Calculations on Sr$_2$YPaP$_4$ (P2/m, #10) with r2SCAN+rVV10 yield a m$_e$* of 0.41 m0.

With r2SCAN, we obtain for RbNa2B6O10Br (Pnma) a m$_e$* of 0.54 m0.

Calculations on NaLiHgSe2 (sodium lithium mercury selenide) (C2/m) with r2SCAN+rVV10 yield a m$_e$* of 0.16 m0.

With r2SCAN+rVV10, we obtain for Mg$_2$SiSe$_4$ (I$\bar{4}$2m, #121) a m$_e$* of 0.92 m0.

With r2SCAN+rVV10, we obtain for CsYZnCl6 (cesium yttrium zinc chloride) (P312) a m$_e$* of 1.00 m0.

With r2SCAN+rVV10, we obtain for Rb2RuCl2F4 (C2/m) a m$_e$* of 11.00 m0.

Calculations on MgNiCl4 (Imma) with r2SCAN+U yield a m$_e$* of 4.90 m0.

With r2SCAN, we obtain for Li$_2$Tl$_2$MgF$_6$ (R$\bar{3}$m, #166) a m$_e$* of 0.66 m0.

Calculations on Pr$_2$ThS$_5$ (Pnma, #62) with r2SCAN yield a m$_e$* of 0.68 m0.

Calculations on CeHfV$_2$O$_6$ (P1, #1) with r2SCAN+U yield a m$_e$* of 14.00 m0.

With r2SCAN, we obtain for Cs$_2$Ba(O$_2$)$_2$ (I$\bar{4}$2d, #122) a m$_e$* of 2.40 m0.

Calculations on Tl2Ag2USe4 (thallium silver uranium selenide) (C2/m) with r2SCAN+rVV10 yield a m$_e$* of 3.80 m0.